trigonal ZnTe in P3m1, No. 156 / GLLB-SC / electron band mass 0.10 m0 [lab value: ZnTe (F-43m): electron mass = 0.12 m_e (weighted average over directions)]
SnCdSe2, sheet / vdW-DF-cx / electron band mass 0.33 m0